At the HSE06 on r2SCAN geometries level, an O atom (bonded to 4 In at 2.14 to 2.41 Å) in amorphous indium gallium zinc oxide with an atomic ratio of In:Ga:Zn = 3:1:1 (defect-free, quenched sample 6) (remark: such values missed their lab check; a learned potential made the glass) shows a ¹⁷O C_Q of 3.62 MHz. According to HSE06 on r2SCAN+rVV10 geometries, the polar Pca2₁ phase of ZrO2 with 6.25 cat.% Mg and 6.25 cat.% Mo (stress-free, one quasi-random Zr28Mg2Mo2O64 cell, uniform polarization reversal with oxygen crossing the cation planes, through Pbcm) (remark: not checked against measurements) has a polarisation switching barrier of 141.5 meV per formula unit. According to DFT-PBEsol, polar o-phase (Pca21) HfO2 containing uncompensated O vacancies at a site concentration of 3.12% ((001) film at -2% biaxial strain, Hf32O62 cell, lowest unconstrained path found for polarization reversal in 32 formula units) (remark: not checked against measurements; a path that begins at a vacancy wasn't tried) has a polarisation switching barrier of 32.3 meV per formula unit. At the DFT (r2SCAN) level, a Ga atom (bonded to 4 O; 3.08 Å from the defect) at an O vacancy holding one H (charge -1; as H on metal; the missing O was bonded to 1 In and 2 Ga; nearest metals Ga at 1.9 Å, Ga at 1.9 Å, Zn at 3.0 Å, Ga at 3.1 Å and Ga at 3.2 Å) in amorphous In-Ga-Zn oxide (In:Ga:Zn = 1:2:1) (remark: such values missed their lab check; a learned potential made the glass; it may ionize in a larger cell; metals trap two of the electrons, and in HSE06 such forms are almost never as stable as charge +1; includes a lasting rearrangement of the glass) shows a ⁷¹Ga quadrupole coupling constant (C_Q) of 16.8 MHz and a η (EFG) of 0.82.